a-InGaZnO4 (cooling rate 3 K/ps), In atom (neighbours O at 2.13, 2.14, 2.15, 2.27 and 2.28 Å; H at 1.90 Å; nearest metal Ga at 3.12 Å; 1.9 Å from the defect) at interstitial H (charge -1; as H on metal; nearest metals In at 1.9 Å, Zn at 1.9 Å, Zn at 2.5 Å, In at 3.2 Å and In at 3.3 Å) by r2SCAN meta-GGA (remark: such values missed their lab check, which had only other elements; a learned potential made the glass; usually not the lowest form at this charge; includes a lasting rearrangement of the glass) → quadrupole coupling C_Q of ¹¹⁵In 102 MHz, field-gradient asymmetry η 0.77